DFT results

formula & theory & ΔEr [kJ/mol] & S–T gap of the attacking species [kJ/mol] \\
\hline
the insertion of AlF into H3Si-SiH2OH & r²SCAN (Psi4) & -65.35 & 283.76 \\